Relaxed structures from a DFT study of the reaction O-TiCl3* + H2O → O-TiCl2(OH)* + HCl (co-reactant's ligand exchange; following O-H* + TiCl4 → O-TiCl3* + HCl; the grafted Ti is bonded to one O and two OH of the surface) on hydroxylated hexagonal La2O3(0001), with 10.0 OH per nm²

They can include metastable forms and reference structures, such as a clean host or a free molecule. Learned potentials proposed many of the starting structures, and made any amorphous part.

A slab (Cl3H13La36O61Ti), relaxed in r2SCAN+rVV10 with the first 45 atoms held:
114
Lattice="11.7859 0 0 -5.893 10.2069 0 0 0 30" pbc="T T F"
O 1.963 1.134 6
O 5.891 1.134 6
O 9.82 1.134 6
O -0.001 4.536 6
O 3.927 4.536 6
O 7.856 4.536 6
O -1.966 7.938 6
O 1.963 7.938 6
O 5.891 7.938 6
La -0.001 2.267 6.603
La 3.928 2.267 6.603
La 7.856 2.267 6.603
La -1.965 5.67 6.603
La 1.963 5.67 6.603
La 5.892 5.67 6.603
La -3.93 9.072 6.603
La -0.001 9.072 6.603
La 3.928 9.072 6.603
O 3.926 0 8.106
O 7.855 0 8.106
O 11.784 0 8.106
O 1.962 3.402 8.106
O 5.891 3.402 8.106
O 9.82 3.402 8.106
O -0.002 6.805 8.106
O 3.926 6.805 8.106
O 7.855 6.805 8.106
La 1.96 1.131 9.585
La 5.888 1.131 9.585
La 9.817 1.131 9.585
La -0.005 4.533 9.585
La 3.924 4.533 9.585
La 7.853 4.533 9.585
La -1.969 7.936 9.585
La 1.96 7.936 9.585
La 5.888 7.936 9.585
O -0.004 2.265 10.241
O 3.924 2.265 10.241
O 7.853 2.265 10.241
O -1.968 5.668 10.241
O 1.96 5.668 10.241
O 5.889 5.668 10.241
O -3.933 9.07 10.241
O -0.004 9.07 10.241
O 3.924 9.07 10.241
O 5.888 7.927 11.946
O 5.892 1.075 12.013
O 9.893 1.143 12.048
O 1.888 1.177 12.055
O 3.989 4.57 12.054
O 7.803 4.552 12.088
O -1.928 7.885 12.09
O -0.028 4.55 12.246
O 1.919 7.92 12.228
La 3.917 2.244 12.68
La 7.874 2.212 12.695
La 2.043 5.602 12.714
La 5.899 5.763 12.738
La -3.954 9.066 12.724
La -0.056 9.104 12.664
La 4.019 9.082 12.739
La -0.018 2.252 12.792
La -2.084 5.657 12.791
O 5.903 2.871 14.221
O 7.69 7.044 14.169
O 6.06 9.841 14.221
O 3.733 0.282 14.307
O 2.53 3.292 14.344
O 4.08 7.154 14.277
O 9.235 3.189 14.362
O 8.109 0.219 14.451
H 5.843 3.713 14.745
O 1.642 5.85 15.039
O -0.073 8.734 15.021
O -1.686 5.833 15.19
O -0.022 2.347 15.353
O 5.819 5.21 15.427
La 1.978 1.216 15.63
La 2.036 8.031 15.598
La 5.832 0.845 15.734
La 6.016 7.747 15.72
La 9.722 1.395 15.895
La 8.066 4.612 15.877
La 3.619 4.702 15.878
La 0.012 4.616 16.163
La -1.917 7.927 16.21
O 4.194 9.234 16.597
O 4.033 2.373 16.672
O -4.012 9.278 16.716
O 7.473 2.323 16.803
O -1.897 3.639 17.323
O 7.982 6.544 17.253
O 0.059 6.878 17.287
O 3.536 6.975 17.442
H 3.938 2.28 17.626
H -4.264 9.227 17.65
O 1.93 9.533 17.613
O -1.033 9.831 17.551
H 7.617 2.176 17.746
O 1.974 4.286 17.756
H 7.635 6.755 18.127
O 1.583 1.726 18.183
H 1.681 2.723 18.205
H 9.773 3.389 18.245
H 3.202 6.491 18.21
H 0.313 7.126 18.183
H 1.187 9.445 18.228
H -1.607 10.187 18.236
Ti 3.702 8.881 18.259
H 1.861 4.818 18.551
H 0.775 1.493 18.663
Cl 10.077 0.92 19.009
Cl 5.866 8.221 19.052
Cl 2.462 7.886 20.036

A slab (Cl3H13La36O61Ti), relaxed in r2SCAN+rVV10 with the first 45 atoms held:
114
Lattice="11.7859 0 0 -5.893 10.2069 0 0 0 30" pbc="T T F"
O 1.963 1.134 6
O 5.891 1.134 6
O 9.82 1.134 6
O -0.001 4.536 6
O 3.927 4.536 6
O 7.856 4.536 6
O -1.966 7.938 6
O 1.963 7.938 6
O 5.891 7.938 6
La -0.001 2.267 6.603
La 3.928 2.267 6.603
La 7.856 2.267 6.603
La -1.965 5.67 6.603
La 1.963 5.67 6.603
La 5.892 5.67 6.603
La -3.93 9.072 6.603
La -0.001 9.072 6.603
La 3.928 9.072 6.603
O 3.926 0 8.106
O 7.855 0 8.106
O 11.784 0 8.106
O 1.962 3.402 8.106
O 5.891 3.402 8.106
O 9.82 3.402 8.106
O -0.002 6.805 8.106
O 3.926 6.805 8.106
O 7.855 6.805 8.106
La 1.96 1.131 9.585
La 5.888 1.131 9.585
La 9.817 1.131 9.585
La -0.005 4.533 9.585
La 3.924 4.533 9.585
La 7.853 4.533 9.585
La -1.969 7.936 9.585
La 1.96 7.936 9.585
La 5.888 7.936 9.585
O -0.004 2.265 10.241
O 3.924 2.265 10.241
O 7.853 2.265 10.241
O -1.968 5.668 10.241
O 1.96 5.668 10.241
O 5.889 5.668 10.241
O -3.933 9.07 10.241
O -0.004 9.07 10.241
O 3.924 9.07 10.241
O 5.904 1.065 12.01
O 9.88 1.132 12.026
O 4.024 4.56 12.048
O 5.895 7.934 11.962
O 1.894 1.195 12.058
O 7.817 4.566 12.126
O -1.969 7.915 12.106
O -0.037 4.562 12.244
O 1.89 7.871 12.223
La -0.049 9.093 12.648
La 3.941 2.226 12.711
La 7.884 2.204 12.698
La 2.062 5.57 12.709
La 3.978 9.069 12.734
La -0.029 2.248 12.772
La -2.074 5.677 12.786
La 5.9 5.777 12.754
La -3.991 9.119 12.766
O 5.987 2.789 14.257
O 4.052 7.075 14.31
O -4.101 7.261 14.258
O 5.752 9.842 14.265
O 8.123 0.119 14.395
O 3.668 0.362 14.422
O 9.276 3.108 14.394
O 2.718 3.332 14.402
H 5.87 3.654 14.729
O 1.587 5.804 15.013
O -0.149 8.694 14.982
O 0.118 2.388 15.202
O -1.84 5.772 15.192
O 5.908 5.181 15.344
La 1.966 7.981 15.557
La 5.968 7.795 15.743
La 5.9 0.791 15.771
La 9.918 1.244 15.761
La 2.127 1.457 15.891
La 3.672 4.781 15.879
La 8.063 4.46 15.953
La -0.051 4.612 16.121
La -2.051 7.931 16.122
O 4.007 9.162 16.711
O -4.068 9.344 16.704
O 7.648 2.149 16.828
O 4.347 2.481 16.753
O 7.903 6.511 17.25
O -0.073 6.825 17.243
O -1.69 3.37 17.418
O 1.911 3.773 17.38
O 3.288 6.875 17.51
O -1.148 9.807 17.535
H -4.328 9.242 17.631
O 1.649 9.363 17.59
H 7.844 1.854 17.729
H 4.376 2.438 17.715
O 0.293 1.264 17.877
H -0.243 2.055 18.07
H 7.603 6.692 18.147
H 0.187 7.032 18.147
H 0.843 9.252 18.119
H 2.828 6.412 18.227
H 9.691 3.15 18.263
H 1.948 3.605 18.325
Ti 3.393 8.794 18.335
H -1.595 10.09 18.335
H -0.012 0.587 18.503
Cl 5.684 8.32 19.065
Cl 9.414 0.744 19.339
Cl 2.203 7.703 20.082

A slab (Cl3H13La36O61Ti), relaxed in r2SCAN+rVV10 with the first 45 atoms held:
114
Lattice="11.7859 0 0 -5.893 10.2069 0 0 0 30" pbc="T T F"
O 1.963 1.134 6
O 5.892 1.134 6
O 9.82 1.134 6
O -0.001 4.536 6
O 3.927 4.536 6
O 7.856 4.536 6
O -1.966 7.938 6
O 1.963 7.938 6
O 5.892 7.938 6
La -0.001 2.267 6.603
La 3.928 2.267 6.603
La 7.856 2.267 6.603
La -1.965 5.67 6.603
La 1.963 5.67 6.603
La 5.892 5.67 6.603
La -3.93 9.072 6.603
La -0.001 9.072 6.603
La 3.928 9.072 6.603
O 3.926 0 8.106
O 7.855 0 8.106
O 11.784 0 8.106
O 1.962 3.402 8.106
O 5.891 3.402 8.106
O 9.82 3.402 8.106
O -0.002 6.805 8.106
O 3.926 6.805 8.106
O 7.855 6.805 8.106
La 1.96 1.131 9.585
La 5.888 1.131 9.585
La 9.817 1.131 9.585
La -0.005 4.533 9.585
La 3.924 4.533 9.585
La 7.853 4.533 9.585
La -1.969 7.936 9.585
La 1.96 7.936 9.585
La 5.888 7.936 9.585
O -0.004 2.265 10.241
O 3.924 2.265 10.241
O 7.853 2.265 10.241
O -1.968 5.668 10.241
O 1.96 5.668 10.241
O 5.889 5.668 10.241
O -3.933 9.07 10.241
O -0.004 9.07 10.241
O 3.924 9.07 10.241
O 5.897 1.07 12.007
O 9.884 1.135 12.028
O 4.012 4.561 12.045
O 5.892 7.926 11.956
O 1.89 1.207 12.064
O 7.817 4.571 12.129
O -1.956 7.913 12.088
O 1.89 7.875 12.235
O -0.026 4.543 12.264
La -0.049 9.097 12.64
La 3.936 2.238 12.705
La 7.884 2.208 12.692
La 2.061 5.57 12.735
La 5.89 5.769 12.743
La -3.984 9.122 12.744
La 3.988 9.073 12.736
La -0.039 2.231 12.811
La -2.059 5.679 12.779
O 5.979 2.802 14.234
O 5.837 9.833 14.196
O 4.036 7.121 14.31
O -4.051 7.259 14.258
O 8.106 0.172 14.419
O 3.667 0.344 14.414
O 9.293 3.115 14.372
O 2.699 3.318 14.421
H 5.848 3.667 14.701
O -0.145 8.699 14.972
O 1.609 5.795 15.052
O -1.787 5.8 15.171
O 0.067 2.322 15.336
O 5.872 5.211 15.276
La 1.959 7.987 15.56
La 5.9 0.803 15.747
La 5.989 7.825 15.691
La 9.816 1.307 15.831
La 2.147 1.458 15.849
La 8.054 4.534 15.884
La 3.688 4.789 15.962
La -2.055 7.957 16.097
La -0.046 4.609 16.171
O 4.047 9.12 16.637
O 4.323 2.448 16.729
O 7.545 2.248 16.825
O -4.147 9.431 16.809
O 7.903 6.561 17.203
O -0.068 6.86 17.246
O -1.901 3.581 17.332
O 1.87 3.663 17.405
O -1.115 9.792 17.523
O 3.118 6.941 17.574
O 1.739 9.523 17.567
H 7.79 2.026 17.732
H 4.355 2.482 17.691
H -4.394 9.255 17.727
H 7.608 6.753 18.099
H 0.104 7.159 18.145
H 0.957 9.413 18.132
H 9.812 3.254 18.233
H 2.071 3.619 18.344
H 2.591 6.521 18.268
Ti 3.458 8.847 18.285
H -1.603 10.115 18.284
O 4.874 4.902 18.424
H 4.979 5.822 18.737
H 5.637 4.428 18.768
Cl 9.992 0.835 18.977
Cl 5.631 7.959 19.041
Cl 2.228 8.099 20.166

A slab (Cl2H12La36O61Ti), relaxed in r2SCAN+rVV10 with the first 45 atoms held:
112
Lattice="11.7859 0 0 -5.893 10.2069 0 0 0 30" pbc="T T F"
O 1.963 1.134 6
O 5.891 1.134 6
O 9.82 1.134 6
O -0.001 4.536 6
O 3.927 4.536 6
O 7.856 4.536 6
O -1.966 7.938 6
O 1.963 7.938 6
O 5.891 7.938 6
La -0.001 2.267 6.603
La 3.928 2.267 6.603
La 7.856 2.267 6.603
La -1.965 5.67 6.603
La 1.963 5.67 6.603
La 5.892 5.67 6.603
La -3.93 9.072 6.603
La -0.001 9.072 6.603
La 3.928 9.072 6.603
O 3.926 0 8.106
O 7.855 0 8.106
O 11.784 0 8.106
O 1.962 3.402 8.106
O 5.891 3.402 8.106
O 9.82 3.402 8.106
O -0.002 6.805 8.106
O 3.926 6.805 8.106
O 7.855 6.805 8.106
La 1.96 1.131 9.585
La 5.888 1.131 9.585
La 9.817 1.131 9.585
La -0.005 4.533 9.585
La 3.924 4.533 9.585
La 7.853 4.533 9.585
La -1.969 7.936 9.585
La 1.96 7.936 9.585
La 5.888 7.936 9.585
O -0.004 2.265 10.241
O 3.924 2.265 10.241
O 7.853 2.265 10.241
O -1.968 5.668 10.241
O 1.96 5.668 10.241
O 5.889 5.668 10.241
O -3.933 9.07 10.241
O -0.004 9.07 10.241
O 3.924 9.07 10.241
O 5.894 1.073 12.019
O 9.877 1.136 12.035
O 1.9 1.202 12.047
O 4.006 4.562 12.049
O 5.891 7.915 11.953
O 7.816 4.567 12.114
O -1.943 7.915 12.096
O 1.898 7.888 12.192
O -0.029 4.544 12.274
La -0.033 9.094 12.643
La 3.927 2.241 12.695
La 7.883 2.216 12.69
La 2.052 5.596 12.718
La 5.891 5.763 12.735
La -3.991 9.119 12.739
La 3.992 9.068 12.746
La -0.027 2.216 12.811
La -2.067 5.678 12.783
O 5.858 9.87 14.13
O 5.962 2.848 14.226
O -4.05 7.223 14.23
O 4.038 7.06 14.282
O 8.083 0.176 14.429
O 3.663 0.369 14.432
O 9.292 3.14 14.371
O 2.639 3.323 14.39
H 5.859 3.691 14.736
O 1.589 5.841 15.038
O -0.14 8.722 14.988
O -1.788 5.817 15.183
O 0.071 2.321 15.35
O 5.882 5.22 15.372
La 5.887 0.829 15.729
La 6.01 7.769 15.694
La 1.945 8.007 15.655
La 9.819 1.305 15.814
La 2.142 1.456 15.866
La 8.076 4.534 15.915
La 3.652 4.804 15.864
La -0.045 4.609 16.135
La -2.05 7.979 16.094
O 4.111 9.127 16.507
O 4.34 2.511 16.721
O 7.586 2.207 16.812
O -4.146 9.427 16.785
O 7.919 6.582 17.214
O -0.033 6.884 17.231
O -1.889 3.625 17.354
O 1.9 3.72 17.403
O 3.322 6.857 17.504
O -1.144 9.847 17.492
H 7.782 2.024 17.738
H 4.366 2.474 17.683
H -4.528 9.246 17.657
O 1.933 9.412 17.741
H 7.578 6.814 18.082
H 0.12 7.15 18.143
H 9.855 3.249 18.237
Ti 3.812 8.796 18.221
H 2.885 6.477 18.279
H -1.63 10.136 18.267
H 1.951 3.64 18.359
H 1.235 9.341 18.4
O 5.621 8.162 18.474
Cl 10.303 0.842 18.85
H 5.715 7.719 19.324
Cl 2.986 7.96 20.29

A slab (Cl2H12La36O61Ti), relaxed in r2SCAN+rVV10 with the first 45 atoms held:
112
Lattice="11.7859 0 0 -5.893 10.2069 0 0 0 30" pbc="T T F"
O 1.963 1.134 6
O 5.891 1.134 6
O 9.82 1.134 6
O -0.001 4.536 6
O 3.927 4.536 6
O 7.856 4.536 6
O -1.966 7.938 6
O 1.963 7.938 6
O 5.891 7.938 6
La -0.001 2.267 6.603
La 3.928 2.267 6.603
La 7.856 2.267 6.603
La -1.965 5.67 6.603
La 1.963 5.67 6.603
La 5.892 5.67 6.603
La -3.93 9.072 6.603
La -0.001 9.072 6.603
La 3.928 9.072 6.603
O 3.926 0 8.106
O 7.855 0 8.106
O 11.784 0 8.106
O 1.962 3.402 8.106
O 5.891 3.402 8.106
O 9.82 3.402 8.106
O -0.002 6.805 8.106
O 3.926 6.805 8.106
O 7.855 6.805 8.106
La 1.96 1.131 9.585
La 5.888 1.131 9.585
La 9.817 1.131 9.585
La -0.005 4.533 9.585
La 3.924 4.533 9.585
La 7.853 4.533 9.585
La -1.969 7.936 9.585
La 1.96 7.936 9.585
La 5.888 7.936 9.585
O -0.004 2.265 10.241
O 3.924 2.265 10.241
O 7.853 2.265 10.241
O -1.968 5.668 10.241
O 1.96 5.668 10.241
O 5.889 5.668 10.241
O -3.933 9.07 10.241
O -0.004 9.07 10.241
O 3.924 9.07 10.241
O 5.898 1.074 12.016
O 9.88 1.131 12.027
O 4.014 4.561 12.048
O 5.891 7.918 11.955
O 1.895 1.207 12.061
O 7.816 4.569 12.128
O -1.953 7.917 12.094
O 1.89 7.881 12.207
O -0.026 4.541 12.267
La -0.042 9.097 12.643
La 3.937 2.24 12.698
La 7.891 2.213 12.696
La 2.057 5.585 12.717
La 5.891 5.768 12.747
La -3.994 9.121 12.744
La 3.984 9.067 12.736
La -0.039 2.221 12.814
La -2.06 5.677 12.774
O 5.982 2.829 14.237
O 5.815 9.854 14.166
O 4.032 7.066 14.287
O -4.061 7.262 14.252
O 8.096 0.163 14.42
O 3.672 0.366 14.425
O 9.323 3.116 14.364
O 2.688 3.331 14.413
H 5.852 3.674 14.738
O 1.591 5.819 15.032
O -0.141 8.716 14.981
O -1.793 5.807 15.163
O 0.1 2.307 15.351
O 5.875 5.22 15.361
La 1.96 7.997 15.599
La 5.905 0.813 15.744
La 5.981 7.811 15.709
La 9.848 1.263 15.819
La 2.176 1.466 15.871
La 8.073 4.517 15.903
La 3.658 4.815 15.892
La -0.053 4.601 16.132
La -2.064 7.965 16.078
O 4.062 9.104 16.59
O 4.363 2.516 16.738
O 7.603 2.198 16.804
O -4.152 9.439 16.783
O 7.931 6.569 17.194
O -0.052 6.864 17.225
O -1.881 3.615 17.348
O 1.9 3.724 17.413
O -1.158 9.835 17.503
O 3.218 6.889 17.559
H 7.82 2.01 17.725
H 4.417 2.473 17.698
H -4.426 9.254 17.693
O 1.773 9.444 17.663
H 7.6 6.721 18.086
H 0.092 7.134 18.137
H 9.825 3.245 18.232
H 2.72 6.48 18.279
Ti 3.531 8.815 18.316
H 1.022 9.349 18.265
H -1.661 10.115 18.271
H 1.946 3.619 18.367
Cl 10.057 0.86 18.922
Cl 5.727 8.028 19.026
O 2.653 8.201 19.866
H 3.126 7.888 20.642

A slab (Cl2H12La36O61Ti), relaxed in r2SCAN+rVV10 with the first 45 atoms held:
112
Lattice="11.7859 0 0 -5.893 10.2069 0 0 0 30" pbc="T T F"
O 1.963 1.134 6
O 5.892 1.134 6
O 9.82 1.134 6
O -0.001 4.536 6
O 3.927 4.536 6
O 7.856 4.536 6
O -1.966 7.938 6
O 1.963 7.938 6
O 5.892 7.938 6
La -0.001 2.267 6.603
La 3.928 2.267 6.603
La 7.856 2.267 6.603
La -1.965 5.67 6.603
La 1.963 5.67 6.603
La 5.892 5.67 6.603
La -3.93 9.072 6.603
La -0.001 9.072 6.603
La 3.928 9.072 6.603
O 3.926 0 8.106
O 7.855 0 8.106
O 11.784 0 8.106
O 1.962 3.402 8.106
O 5.891 3.402 8.106
O 9.82 3.402 8.106
O -0.002 6.805 8.106
O 3.926 6.805 8.106
O 7.855 6.805 8.106
La 1.96 1.131 9.585
La 5.888 1.131 9.585
La 9.817 1.131 9.585
La -0.005 4.533 9.585
La 3.924 4.533 9.585
La 7.853 4.533 9.585
La -1.969 7.936 9.585
La 1.96 7.936 9.585
La 5.888 7.936 9.585
O -0.004 2.265 10.241
O 3.924 2.265 10.241
O 7.853 2.265 10.241
O -1.968 5.668 10.241
O 1.96 5.668 10.241
O 5.889 5.668 10.241
O -3.933 9.07 10.241
O -0.004 9.07 10.241
O 3.924 9.07 10.241
O 5.895 1.072 12.016
O 9.877 1.136 12.034
O 1.899 1.203 12.047
O 4.008 4.562 12.048
O 5.891 7.916 11.955
O 7.816 4.57 12.118
O -1.944 7.914 12.095
O 1.897 7.887 12.195
O -0.03 4.543 12.27
La -0.034 9.094 12.643
La 3.929 2.24 12.693
La 7.883 2.215 12.691
La 2.051 5.594 12.717
La 5.89 5.764 12.736
La -3.991 9.121 12.741
La 3.992 9.069 12.746
La -0.028 2.216 12.812
La -2.064 5.677 12.782
O 5.855 9.876 14.131
O 5.963 2.841 14.228
O -4.045 7.241 14.247
O 4.038 7.063 14.282
O 8.081 0.175 14.427
O 3.663 0.363 14.425
O 9.29 3.136 14.373
O 2.643 3.321 14.386
H 5.86 3.686 14.733
O 1.588 5.834 15.035
O -0.144 8.717 14.986
O -1.79 5.811 15.183
O 0.074 2.323 15.354
O 5.884 5.221 15.363
La 1.945 8.003 15.646
La 5.891 0.823 15.733
La 6.005 7.774 15.701
La 9.82 1.307 15.816
La 2.147 1.454 15.858
La 8.074 4.531 15.916
La 3.654 4.803 15.861
La -0.045 4.61 16.144
La -2.058 7.976 16.088
O 4.103 9.132 16.512
O 4.343 2.511 16.718
O 7.586 2.206 16.814
O -4.152 9.431 16.788
O 7.909 6.581 17.216
O -0.041 6.88 17.232
O -1.89 3.623 17.355
O 1.905 3.72 17.402
O 3.322 6.854 17.496
O -1.155 9.847 17.489
H 7.787 2.016 17.739
H 4.369 2.472 17.679
H -4.53 9.249 17.662
O 1.907 9.402 17.726
H 7.589 6.802 18.095
H 0.117 7.148 18.142
H 9.845 3.245 18.238
Ti 3.79 8.797 18.223
H 2.887 6.472 18.27
H -1.643 10.136 18.264
H 1.963 3.636 18.358
H 1.203 9.328 18.38
O 5.604 8.188 18.486
Cl 10.22 0.845 18.881
H 5.702 7.747 19.337
Cl 2.957 7.935 20.279

A slab (Cl2H12La36O61Ti), relaxed in r2SCAN+rVV10 with the first 45 atoms held:
112
Lattice="11.7859 0 0 -5.893 10.2069 0 0 0 30" pbc="T T F"
O 1.963 1.134 6
O 5.891 1.134 6
O 9.82 1.134 6
O -0.001 4.536 6
O 3.927 4.536 6
O 7.856 4.536 6
O -1.966 7.938 6
O 1.963 7.938 6
O 5.891 7.938 6
La -0.001 2.267 6.603
La 3.928 2.267 6.603
La 7.856 2.267 6.603
La -1.965 5.67 6.603
La 1.963 5.67 6.603
La 5.892 5.67 6.603
La -3.93 9.072 6.603
La -0.001 9.072 6.603
La 3.928 9.072 6.603
O 3.926 0 8.106
O 7.855 0 8.106
O 11.784 0 8.106
O 1.962 3.402 8.106
O 5.891 3.402 8.106
O 9.82 3.402 8.106
O -0.002 6.805 8.106
O 3.926 6.805 8.106
O 7.855 6.805 8.106
La 1.96 1.131 9.585
La 5.888 1.131 9.585
La 9.817 1.131 9.585
La -0.005 4.533 9.585
La 3.924 4.533 9.585
La 7.853 4.533 9.585
La -1.969 7.936 9.585
La 1.96 7.936 9.585
La 5.888 7.936 9.585
O -0.004 2.265 10.241
O 3.924 2.265 10.241
O 7.853 2.265 10.241
O -1.968 5.668 10.241
O 1.96 5.668 10.241
O 5.889 5.668 10.241
O -3.933 9.07 10.241
O -0.004 9.07 10.241
O 3.924 9.07 10.241
O 5.901 1.08 12.009
O 9.884 1.135 12.031
O 4.01 4.562 12.039
O 5.888 7.917 11.951
O 1.896 1.203 12.06
O 7.822 4.574 12.121
O -1.955 7.912 12.096
O 1.884 7.88 12.227
O -0.03 4.537 12.268
La -0.05 9.105 12.641
La 3.94 2.243 12.692
La 7.89 2.216 12.696
La 2.056 5.577 12.717
La 5.892 5.764 12.741
La -3.995 9.115 12.742
La 3.986 9.071 12.735
La -0.032 2.218 12.817
La -2.061 5.676 12.787
O 5.836 9.838 14.145
O 5.984 2.851 14.223
O -4.076 7.227 14.243
O 4.026 7.053 14.272
O 8.067 0.19 14.4
O 3.689 0.379 14.411
O 9.305 3.144 14.382
O 2.687 3.332 14.404
H 5.847 3.685 14.737
O 1.575 5.794 15.037
O -0.157 8.704 14.976
O -1.799 5.812 15.199
O 0.091 2.307 15.365
O 5.869 5.229 15.371
La 1.945 7.978 15.563
La 5.915 0.819 15.727
La 5.979 7.807 15.693
La 9.821 1.312 15.843
La 2.192 1.475 15.858
La 8.056 4.543 15.913
La 3.653 4.824 15.898
La -2.049 7.969 16.114
La -0.061 4.599 16.163
O 4.024 9.129 16.495
O 4.37 2.533 16.721
O -4.138 9.437 16.731
O 7.574 2.247 16.817
O 7.887 6.588 17.226
O -0.048 6.871 17.243
O -1.862 3.547 17.379
O 1.898 3.713 17.419
O 3.296 6.949 17.529
O 1.727 9.542 17.509
O -1.168 9.865 17.499
H -4.414 9.267 17.644
H 7.779 1.988 17.723
H 4.433 2.469 17.679
H 7.584 6.755 18.125
H 0.178 7.123 18.145
H 0.985 9.419 18.119
Ti 3.519 8.997 18.201
H 9.711 3.216 18.256
H 2.876 6.548 18.303
H -1.588 10.12 18.323
H 2.003 3.666 18.373
O 9.784 0.651 18.53
Cl 5.712 8.39 19.035
H 10.486 0.822 19.166
Cl 2.337 8.176 20.097
